Computed values

| Crystal | Symmetry | Functional | Remark | Result |
|---|---|---|---|---|
| triclinic Ba12HgPt5O18 | No. 2 | HSE06 | with spin-orbit coupling | decomposition energy ΔE_d (compound minus competing phases) 22 meV/atom |
| triclinic Ba8Pd8O23 | No. 2 | r2SCAN | - | decomposition energy ΔE_d (compound minus competing phases) 31 meV/atom; E_coh 4.59 eV/atom |